Calculated properties

| Formula | System | Theory | Remark | VBM depth below vacuum [eV] |
|---|---|---|---|---|
| Ge4SSeTe2 | sheet, +3% biaxial strain in its plane | rev-vdW-DF2 | - | 4.80 |
| Sn₃CdO₄ | free-standing 2D crystal | HSE06@PBE | doubtful | 5.11 |
| Au₂SO₄ (gold(I) sulfate) | free-standing 2D crystal | BLYP | - | 5.76 |
| AsSbSTe2 | sheet | RPBE | doubtful | 5.57 |
| SnS₂ (tin(IV) sulfide) | free-standing 2D crystal, +1% uniaxial strain along the shortest lattice vector | GGA-PBEsol | - | 6.76 |
| AgBr (silver(I) bromide) | free-standing 2D crystal | GGA-PBE | - | 6.30 |
| MoW₂S₃Se₃ | free-standing 2D crystal, uniaxial strain of +2.4% in the sheet plane, transverse to the shortest primitive vector | GGA-PBEsol | doubtful | 5.39 |
| In2SeS | sheet, +2% uniaxial strain in its plane, at right angles to a shortest lattice vector | GGA-PBEsol | - | 6.12 |
| Sb2Te2Se | sheet | GGA-PBEsol | - | 4.98 |
| MoS2 | sheet, +0.8% uniaxial strain in its plane, at right angles to a shortest lattice vector | GGA-PBE | - | 5.93 |
| SnGeBi4Te8 | sheet, +1.5% uniaxial strain in its plane, at right angles to a shortest lattice vector | HSE06@PBE | - | 5.21 |
| TiZrSnS₆ | free-standing 2D crystal | GGA-PBE | - | 6.46 |
| BiSbTe₃ | free-standing 2D crystal, in-plane εxx = εyy = -3% | GGA-PBEsol | - | 4.79 |
| HfSSe | free-standing 2D crystal, in-plane εxx = εyy = -1% | GGA-PBEsol | - | 5.59 |
| In6Se5S | sheet, -2% uniaxial strain along a shortest lattice vector | r2SCAN+D3(BJ) | - | 6.35 |
| SnSSe | free-standing 2D crystal, in-plane εxx = εyy = +2.4% | HSE06@PBE | doubtful | 6.72 |
| BiSbSe₃ | free-standing 2D crystal | MS2 | doubtful | 5.70 |
| ZnHgBr4 | sheet | WC | - | 6.85 |
| YLaGeI₂ | free-standing 2D crystal, in-plane εxx = εyy = -1.5% | PW91+SOC | doubtful | 4.73 |
| MoWO₆ | free-standing 2D crystal, in-plane εxx = εyy = +2% | GGA-PBEsol | doubtful | 8.92 |
| WSeTe | free-standing 2D crystal, in-plane εxx = εyy = +1% | HSE | doubtful | 5.65 |
| PtZrSSe3 | sheet | HSE06@PBE | doubtful | 5.82 |
| Mo₃WSSe₇ | free-standing 2D crystal, in-plane εxx = εyy = -1% | HSE06@PBE | doubtful | 5.53 |
| BiSbBr₆ | free-standing 2D crystal | WC | - | 6.63 |
| LiAlCl₄ (lithium aluminum chloride) | free-standing 2D crystal | GGA-PBEsol | - | 7.51 |
| CdBr2 | sheet | DFT-LDA | - | 7.43 |
| InYSe₂Cl₂ | free-standing 2D crystal | GGA-PBE | doubtful | 6.56 |
| MoSe2 | sheet | HSE06@PBE | - | 5.39 |
| BiInPI | free-standing 2D crystal | HSE | doubtful | 4.32 |
| Co₂Cl₃Br₃ | free-standing 2D crystal | HSE | doubtful | 8.01 |
| MoSeTe | free-standing 2D crystal | DFT-LDA | doubtful | 5.08 |
| Sb₂Ge₃O₉ | free-standing 2D crystal, uniaxial strain of +1% in the sheet plane, transverse to the shortest primitive vector | r²SCAN | - | 6.69 |